First-principles data

| compound | symmetry | theory | result |
|---|---|---|---|
| hexagonal yttrium selenite | P63/m, #176 | r2SCAN | hole mass (in the ab plane) 7.2 m_e; hole mass (along c) 34 m_e |
| Tl4HoEr3S8 | R-3m | r2SCAN+rVV10 | hole mass (in the ab plane) 0.63 m_e; hole mass (along c) 0.19 m_e |
| monoclinic Fr2MnVS4 | C2/c, #15 | r2SCAN+rVV10 | hole mass (along b) 1.2 m_e |
| triclinic C22H18N4O4 | P-1, #2 | r2SCAN+rVV10 | hole mass (at 13° from c) 31 m_e; hole mass (at 13° from [110]) 38 m_e |
| rhombohedral BiSiTe3 | R-3, #148 | r2SCAN+rVV10 | hole mass (in the ab plane) 0.87 m_e; hole mass (along c) 0.38 m_e |
| Sr2MoO5 | C2/m | r2SCAN | hole mass (along b) 1.4 m_e; hole mass (at 13° from a) 25 m_e; hole mass (at 13° from the normal to the ab plane) 46 m_e |
| Sn(OH)Cl | C2/m | r2SCAN+rVV10 | hole mass (along a) 0.53 m_e; hole mass (normal to the ab plane) 3.1 m_e; hole mass (along b) 5.5 m_e |
| orthorhombic AsOF | Pna21, #33 | r2SCAN+rVV10 | hole mass (along c) 0.98 m_e; hole mass (along a) 2.5 m_e; hole mass (along b) 4.7 m_e |
| orthorhombic Sr3MgGeN4 | Pnna, #52 | r2SCAN | hole mass (along a) 2.0 m_e; hole mass (along b) 2.2 m_e; hole mass (along c) 2.6 m_e |
| orthorhombic Pr(ClO3)3·2H2O | P212121, #19 | r2SCAN+rVV10 | hole mass (along c) 5.2 m_e |
| Rb2PdBr2Cl2 | Pmm2 | r2SCAN+rVV10 | hole mass (along a) 2.6 m_e; hole mass (along c) 23 m_e; hole mass (along b) 36 m_e |
| trigonal NaGaSbH | P3m1, #156 | r2SCAN | hole mass (in the ab plane) 0.26 m_e; hole mass (along c) 8.8 m_e |